Relaxed structures from a DFT study of the reaction InCH3(g) → InCH3* (adsorption of a growth species) on clean InSb(110)

They can include metastable forms and reference structures, such as a clean host or a free molecule. Learned potentials proposed many of the starting structures, and made any amorphous part.

A slab (CH15In31Sb30), relaxed in r2SCAN+rVV10 with the first 24 atoms held:
77
Lattice="13.8336 0 0 0 13.0424 0 0 0 27.5" pbc="T T F"
H 0 1.01 6
H 4.611 1.01 6
H 9.222 1.01 6
H 2.306 3.898 6.024
H 6.917 3.898 6.024
H 11.528 3.898 6.024
H 0 7.532 6
H 4.611 7.532 6
H 9.222 7.532 6
H 2.306 10.419 6.024
H 6.917 10.419 6.024
H 11.528 10.419 6.024
In 0 0 7.429
In 4.611 0 7.429
In 9.222 0 7.429
Sb 2.306 4.891 7.429
Sb 6.917 4.891 7.429
Sb 11.528 4.891 7.429
In 0 6.521 7.429
In 4.611 6.521 7.429
In 9.222 6.521 7.429
Sb 2.306 11.412 7.429
Sb 6.917 11.412 7.429
Sb 11.528 11.412 7.429
Sb 9.222 1.527 9.744
In 2.305 3.177 9.697
In 6.912 3.154 9.674
In 11.532 3.155 9.675
Sb 9.222 8.075 9.743
In 2.305 9.7 9.694
In 6.898 9.679 9.682
In 11.546 9.679 9.682
Sb 0.01 1.523 9.772
Sb 4.6 1.523 9.773
Sb 0.014 8.052 9.761
Sb 4.596 8.052 9.761
In 9.221 12.832 11.94
Sb 2.305 4.794 12.046
Sb 6.913 4.801 11.987
Sb 11.53 4.801 11.988
In 9.222 6.441 12.019
Sb 6.889 11.247 12.041
Sb 11.554 11.247 12.041
In 0.015 12.901 12.042
In 4.594 12.9 12.042
In 4.614 6.44 12.06
In 13.829 6.44 12.061
Sb 2.304 11.224 12.087
Sb 9.221 1.457 14.159
Sb 4.626 1.541 14.314
Sb 13.817 1.541 14.314
In 6.978 3.134 14.273
In 11.464 3.134 14.274
Sb 9.222 8.158 14.293
In 2.305 3.152 14.372
Sb 4.682 8.054 14.401
Sb 13.76 8.053 14.402
In 2.304 9.635 14.495
In 6.941 9.845 14.542
In 11.502 9.845 14.542
In 9.22 5.987 16.016
In 0.017 5.831 16.129
In 4.589 5.833 16.129
In 4.629 12.46 16.152
In 13.814 12.46 16.152
In 9.221 0.017 16.571
Sb 7.015 4.46 16.81
Sb 11.424 4.46 16.812
Sb 2.304 4.416 16.945
Sb 2.305 11.088 16.938
Sb 7.009 11.26 16.997
Sb 11.434 11.262 16.996
In 9.219 2.438 18.147
H 9.245 4.537 19.924
C 9.21 3.459 20.072
H 10.078 3.143 20.65
H 8.299 3.197 20.61

A slab (CH15In31Sb30), relaxed in r2SCAN+rVV10 with the first 24 atoms held:
77
Lattice="13.8336 0 0 0 13.0424 0 0 0 27.5" pbc="T T F"
H 0 1.01 6
H 4.611 1.01 6
H 9.222 1.01 6
H 2.306 3.898 6.024
H 6.917 3.898 6.024
H 11.528 3.898 6.024
H 0 7.532 6
H 4.611 7.532 6
H 9.222 7.532 6
H 2.306 10.419 6.024
H 6.917 10.419 6.024
H 11.528 10.419 6.024
In 0 0 7.429
In 4.611 0 7.429
In 9.222 0 7.429
Sb 2.306 4.891 7.429
Sb 6.917 4.891 7.429
Sb 11.528 4.891 7.429
In 0 6.521 7.429
In 4.611 6.521 7.429
In 9.222 6.521 7.429
Sb 2.306 11.412 7.429
Sb 6.917 11.412 7.429
Sb 11.528 11.412 7.429
Sb 9.223 1.554 9.743
In 2.306 3.178 9.694
In 6.898 3.158 9.682
In 11.547 3.158 9.682
Sb 9.223 8.048 9.744
In 2.306 9.699 9.697
In 6.913 9.675 9.673
In 11.532 9.675 9.674
Sb 0.014 1.531 9.762
Sb 4.597 1.531 9.762
Sb 0.011 8.044 9.772
Sb 4.601 8.044 9.773
In 9.223 6.31 11.941
Sb 6.89 4.726 12.041
Sb 11.556 4.726 12.04
In 0.018 6.379 12.042
In 4.595 6.378 12.042
Sb 2.306 11.315 12.046
Sb 6.914 11.323 11.986
Sb 11.532 11.323 11.987
In 9.223 12.962 12.017
Sb 2.306 4.702 12.088
In 4.615 12.962 12.062
In 13.831 12.962 12.061
Sb 9.224 7.977 14.16
Sb 9.224 1.639 14.29
Sb 4.628 8.062 14.313
Sb 13.819 8.063 14.313
In 6.981 9.654 14.269
In 11.466 9.655 14.272
Sb 4.685 1.53 14.405
Sb 13.762 1.53 14.405
In 2.307 9.674 14.373
In 2.306 3.111 14.496
In 6.942 3.323 14.541
In 11.506 3.324 14.541
In 9.224 12.509 16.008
In 0.017 12.351 16.133
In 4.594 12.352 16.134
In 4.632 5.939 16.15
In 13.816 5.94 16.15
In 9.225 6.536 16.571
Sb 7.021 10.982 16.804
Sb 11.425 10.98 16.811
Sb 2.306 4.568 16.937
Sb 2.306 10.936 16.946
Sb 7.011 4.739 16.996
Sb 11.437 4.738 16.996
In 9.211 8.951 18.153
H 9.349 11.047 19.928
C 9.17 9.983 20.072
H 8.19 9.84 20.529
H 9.94 9.57 20.725

A slab (CH15In31Sb30), relaxed in r2SCAN+rVV10 with the first 24 atoms held:
77
Lattice="13.8336 0 0 0 13.0424 0 0 0 27.5" pbc="T T F"
H 0 1.01 6
H 4.611 1.01 6
H 9.222 1.01 6
H 2.306 3.898 6.024
H 6.917 3.898 6.024
H 11.528 3.898 6.024
H 0 7.532 6
H 4.611 7.532 6
H 9.222 7.532 6
H 2.306 10.419 6.024
H 6.917 10.419 6.024
H 11.528 10.419 6.024
In 0 0 7.429
In 4.611 0 7.429
In 9.222 0 7.429
Sb 2.306 4.891 7.429
Sb 6.917 4.891 7.429
Sb 11.528 4.891 7.429
In 0 6.521 7.429
In 4.611 6.521 7.429
In 9.222 6.521 7.429
Sb 2.306 11.412 7.429
Sb 6.917 11.412 7.429
Sb 11.528 11.412 7.429
In 2.29 3.16 9.687
In 6.925 3.159 9.681
In 11.527 3.175 9.692
Sb 4.61 8.053 9.746
In 2.302 9.682 9.683
In 6.92 9.675 9.67
In 11.536 9.691 9.692
Sb 4.607 1.545 9.751
Sb 9.232 1.533 9.758
Sb 13.822 1.529 9.762
Sb 9.231 8.05 9.77
Sb 13.832 8.043 9.769
Sb 6.919 4.742 12.028
In 4.591 6.347 11.969
In 9.221 6.391 12.043
In 13.821 6.383 12.039
Sb 2.303 11.294 12.023
Sb 6.925 11.33 11.974
Sb 11.554 11.291 12.046
In 4.596 12.948 12.026
In 9.254 12.935 12.034
Sb 2.284 4.731 12.05
Sb 11.516 4.733 12.064
In 0.019 12.96 12.061
Sb 4.582 8 14.214
Sb 9.198 1.521 14.349
Sb 4.607 1.581 14.322
Sb 0.001 8.058 14.317
Sb 9.197 8.055 14.334
In 6.847 9.663 14.252
Sb 0.055 1.587 14.362
In 2.325 9.684 14.372
In 11.516 9.682 14.402
In 6.917 3.236 14.453
In 11.53 3.16 14.464
In 2.353 3.311 14.542
In 4.456 12.449 16.056
In 9.257 12.373 16.099
In 13.805 12.43 16.086
In 0.063 5.949 16.163
In 9.254 5.905 16.152
In 4.7 6.377 16.514
Sb 6.809 11.064 16.762
Sb 6.916 4.575 16.922
Sb 11.58 4.555 16.945
Sb 2.247 10.993 16.914
Sb 11.535 10.997 16.939
Sb 2.432 4.717 17.024
In 6.371 8.246 17.904
H 9.109 8.428 18.235
C 8.315 8.112 18.918
H 8.51 7.1 19.275
H 8.315 8.799 19.767
